DFT results

When the band of the antisymmetric Hf-Cl stretch of Cl bonded to Hf (mixed with the torsion of OH bonded to Si; one mode per cell) at the reacting site before the step O-HfCl3* + H2 → O-HfHCl2* + HCl (earlier: HfCl4 binds at O-H and loses Cl as HCl) on α-cristobalite SiO2(101) with 4.9 single silanols per nm² (1.6 nm² cell) is calculated with PBEsol, the mean bond distance of the stretching bonds is 2.368 Å.